Simulation summary

formula  case  theory  remark  binding energy (positive if bound) relative to interstitial H 5.3 Å into the amorphous HfO2 (Fermi level at the VBM of monolayer WSe2) [eV]  binding energy (positive if bound) relative to interstitial H 5.3 Å into the amorphous HfO2 (Fermi level at mid-gap of monolayer WSe2) [eV]  binding energy (positive if bound) relative to interstitial H 5.3 Å into the amorphous HfO2 (Fermi level at the CBM of monolayer WSe2) [eV]
O dangling bond (backed by one Hf) with added H near the interface of amorphous HfO2 on monolayer WSe2  1.3 Å into the amorphous HfO2 from interface 1  HSE06+D3(BJ)  one site in one model; a lower structure may be missing; not checked against measurements  2.06  2.36  1.89